LDA run on Mn2NH (space group P4/mmm), compare: elements finished: DFT-LDA atomic volume = 6.99 Å^3/atom, E_form calculated within the LDA = -0.379 eV atom⁻¹, maximum local magnetic moment (LDA) = 1.37 μ_B
LDA run on Cd2 Cs1 Cu1 Te3 (space group Ama2, #40), compare: mixture finished: DFT-LDA atomic volume = 32.26 Å^3/atom, E_form calculated within the LDA = -0.440 eV atom⁻¹